Calculated properties

rev-vdW-DF2 run on hydroxylated (101) face of α-cristobalite SiO₂ with 4.9 OH nm⁻² present as single silanols, band of the rock of CH3 bonded to N (mixed with the antisymmetric deformation of CH3 bonded to N; the highest in wavenumber of 3 such; 3 modes per cell) at the reacting site after the step La-O-H* + Hf(NMe2)4 → La-O-Hf(NMe2)3* + HNMe2 (earlier: LaCp3 binds at O-H and loses Cp as CpH, then H2O replaces the grafted group's Cp with OH, releasing CpH (twice)), A_cell = 1.6 nm² (remark: not checked against measurements; other bonds also changed, which the equation doesn't show; the product may have lower forms) finished: IIR per cell (E ⊥ surface) = 7.3 km/mol
HSE06 on r2SCAN+rVV10 geometries run on polar orthorhombic (Pca21) Hf0.5Zr0.5O2 with Gd on 12.5% of the cation sites and compensating vacancies on 3.12% of the O sites, clamped to the polar phase's (111) plane at 0% biaxial strain, in its own lowest orientation, one quasi-random Hf14Zr14Gd4O62 cell (remark: not checked against measurements) finished: energy difference from the polar Pca2_1 film, E − E_film(Pca2_1) = 0.0 meV per formula unit
PBEsol on r2SCAN+rVV10 geometries run on perovskite SrHfO₃ with 1 In substituting for Hf and 1 H interstitial per 8 formula units, most favorable arrangement found, cell and ions relaxed, space group P1, referred to pseudo-cubic axes a ≤ b ≤ c (remark: not checked against measurements) finished: average BEC of Sr along a = 2.52 e, average Born effective charge of Sr along the b axis = 2.51 e, average Born effective charge of Sr along the c axis = 2.48 e, average BEC of Hf along a = 5.62 e, average Born effective charge of Hf along the b axis = 5.64 e, average Born effective charge of Hf along the c axis = 5.55 e
r2SCAN+rVV10 run on BF₃ adsorbed on amorphous HfO₂ with 6.7 F per nm², molecular adsorbate, areal density 0.84 nm⁻² (remark: not checked against measurements; one small patch, and a learned potential made the glass; the surface is metastable, as it has a lower form) finished: adsorption energy, defined as E(adsorbate/surface) − E(surface) − E(free adsorbate) = -1.69 eV
RPBE on rescaled rev-vdW-DF2 geometries run on C diffusion toward the bulk at the Mo(111) surface, 1.9 carbon atoms nm⁻², surface to subsurface (depth ≤ 2.15 Å), most stable site in each region (remark: the same calculation in rev-vdW-DF2 missed its lab check) finished: effective barrier for the overall process, ZPE not included = 2.35 eV
r2SCAN-D4/SMD//B3LYP-D4 run on aqueous wet-etch step in which two HF together break the W-O bond of the WO₃ model WO₂(OH)-OWO₂OH, pathway with the new ligand coordinating to the metal first, 3 additional explicit waters, preformed etchant complex at 1 mol/L (remark: this method missed its lab check; the change with temperature is unreliable; the metal has fewer neighbors than in many solids, so may react far more easily than its film; the metal may hold too few waters; ωB97M-V's barriers on metals are below measured ones; forms with a further bridge, which can be much lower, were left out) finished: log10(k_Eyring/s⁻¹) per bond at 80 °C with 1 mol/L pre-associated etchant = 5.3
HSE06 on r2SCAN geometries run on amorphous In-Ga-O with In:Ga = 1:1, Ga atom (bonded to 5 O; 3.24 Å from the defect) at an O vacancy holding one H (charge -1; as H on metal; the missing O was bonded to 1 In and 2 Ga; nearest metals Ga at 1.7 Å, In at 2.0 Å, Ga at 3.0 Å, Ga at 3.5 Å and Ga at 3.5 Å) (remark: such values missed their lab check; a learned potential made the glass; it may ionize in a larger cell; metals trap two of the electrons, and in HSE06 such forms are almost never as stable as charge +1; includes a lasting rearrangement of the glass) finished: ⁷¹Ga C_Q = 17.1 MHz
r2SCAN+rVV10 run on Pca2_1 ZrO₂ (101) slab in vacuum (8 cation layers), polar c axis, 1 HCl adsorbed on each surface per 37 Å² cell, surfaces labeled by the as-cut polarization (remark: not checked against measurements; the film left that phase as it relaxed, and what it became depends on the search) finished: expansion (+) or contraction (−) of the 7–8 cation layer spacing relative to bulk (numbering starts at the face the polarization points toward) = -20.2 %
r2SCAN+rVV10 run on clean Ru(0001) surface, gain peak (mostly the C-H stretch of CH3 bonded to N; the 3rd highest in wavenumber of 4 such) in the infrared difference spectrum (after less before, reacting groups only, field normal to the surface, 20 cm-1 line width) of the step Ta(NMe2)5 → Ta(NMe2)4* + NMe2*, A_cell = 1.0 nm² (remark: such values missed their lab check in r2SCAN+rVV10; the product may have lower forms) finished: harmonic frequency = 2979 cm-1
HSE06 run on stibnite Sb₂S₃ (Pnma), vanadium-for-antimony substitution, 4c Wyckoff site, 5 S neighbors at an average of 2.70 Å, chemical potentials referenced to the elemental phases (Δμi = 0) (remark: a hybrid suits this metal reservoir poorly; not checked against measurements) finished: midgap formation energy = -2.26 eV, favoured charge state with the Fermi energy at the middle of the band gap = 0.00 e, ΔEf(q = +2) with the Fermi energy at the VBM = -2.73 eV, ΔEf(q = +1) with the Fermi energy at the VBM = -2.71 eV, ΔEf(q = 0) with the Fermi energy at the VBM = -2.26 eV, ΔEf(q = -1) with the Fermi energy at the VBM = -1.33 eV
r2SCAN+rVV10//rev-vdW-DF2 run on reaction Ir(EtCp)(chd)* → Ir(EtCp)* + chd* on Ir(111) precovered with 5.6 NH per nm², 1.61 nm² cell, chd: 1,3-cyclohexadiene (remark: the same calculation in rev-vdW-DF2 missed its lab check on clean surfaces' barriers; the layer rearranges into a lower form than its reference; the surface itself rearranges; counts from the reactant's rearranged layer; the top may be too high, as its layer is in a higher form than the reactant's; the search may have missed a lower arrangement of the layer; DFT didn't follow the whole path) finished: intrinsic activation energy of the surface step, from the adsorbed reactant = 2.42 eV
G0W0@r2SCAN + r2SCAN+rVV10 relaxation energies run on MgZnSe2 (P-4m2), interstitial K, an ordered alloy (remark: the carriers may be the host's own; a lower state may be missing; the host's gap may be too narrow; not converged with the cell's size; not checked against measurements) finished: (0/+1) defect level above the top of the valence band = 3.06 eV